DFT results

| Crystal | Space group | Case | Functional | Volume per atom [Å^3/atom] |
|---|---|---|---|---|
| Mg<sub>2</sub>ZnO<sub>3</sub> | P-3m1, no. 164 | under uniaxial strain of -1.5% in the [0001] direction | PBEsol+D3(BJ) | 9.2 |